Computed values

At the r²SCAN+SOC level, barium incorporated on the calcium sublattice (Ba_Ca) in Ca-Y compound CaY3 in No. 194 (1/6 substitution) shows a density of states within about 0.4 eV of the Fermi level of 1.729 states/eV per atom.
At the HSE06 level, Ga6P5As in No. 157 shows a formation energy of -0.50 eV/atom.